DFT results

orthorhombic Bi₇La₃ [Cmmm]; HSE06 hybrid DFT; electronic density of states near the Fermi level (within about 0.2 eV) 0.452 states/eV per atom
monoclinic ZrHg₃Se₂Br₆ [P2₁/c], (0 0 1) surface, 13.5 Å slab; HSE06 hybrid DFT; calculated band gap E_g 2.54 eV
orthorhombic CoPS [Pmn2₁], (0 1 0) surface, 13.1 Å slab; DFT-LDA (remark: doubtful); electron work function 5.04 eV
monoclinic AlNiPtCo [Cm], Sn_Al center, 1-in-9 replacement; GGA-PBEsol; electronic density of states near the Fermi level (within about 0.4 eV) 1.071 states/eV per atom; DOS spin polarization near E_F -43.62 %; net spin magnetic moment per cell 16.43 μ_B; max. atomic spin moment m_s 1.310 μ_B
FeRh5Ga4 [P4/mmm], (110) surface, 8.4 Å film; HSEsol; calculated band gap E_g 0.00 eV
alpha-MoNiO₄, Cr_Ni center (site 2 of 2), 1-in-4 replacement; GGA-PBEsol; substitution energy -2.26 eV
Ti3Pt5 [P4/mmm], (110) surface, 9.3 Å film; r2SCAN meta-GGA; calculated band gap E_g 0.00 eV
monoclinic Al₂Fe₂La₂C [C2/m], (0 1 0) surface, 6.3 Å slab; r2SCAN meta-GGA; avg. NN distance r_NN 2.196 angstrom; separation of the film's two opposite outermost atomic planes 4.119 angstrom; minimum interatomic distance 1.736 angstrom
monoclinic CaSr₂BaSe₄ [P2/m], Te_Se center (next to 2 Ba, 1 Ca and 3 Sr), 1-in-16 replacement; HSE06 hybrid DFT; calculated maximum gap around the Fermi energy 2.847 eV; calculated HOMO-LUMO gap 2.847 eV
SrRuAlO6 [P312], (11-20) surface, 5.0 Å film; HSE06 hybrid DFT; max. atomic spin moment m_s 0.430 μ_B
V8Mo3WNi4 [I4/mmm]; HSE06 hybrid DFT; volume 13.0 Å³ per atom
monoclinic WK₂O₃S [C2/m], V_W (q = 0) center, cell size N_atoms = 28; DD-r2SCANH; calculated maximum gap around the Fermi energy 5.712 eV; calculated HOMO-LUMO gap 5.712 eV
rhombohedral ZnCuPdCa [R3m]; PET-OMat-S (machine-learned potential); heat of formation -0.41 eV per atom
zinc blende AlSb, B_Al center, 1-in-27 replacement; r2SCAN+D3(BJ)-ATM; substitution energy 2.15 eV
MgHg3S4 [P-43m], Cl substituting for S, 1 in 32; r2SCAN+D3(BJ)+SOC (remark: doubtful: it includes the strain energy of another functional's geometry); substitution energy -0.12 eV
tetragonal WV₃ [P4/mmm], Nb_W center, 1-in-8 replacement; r2SCAN meta-GGA; unit-cell edge length a 4.290 angstrom; lattice parameter c 3.040 angstrom; mean distance between the dopant and its 8 nearest neighbours 2.654 angstrom; ΔV_atom/V_atom 0.514 %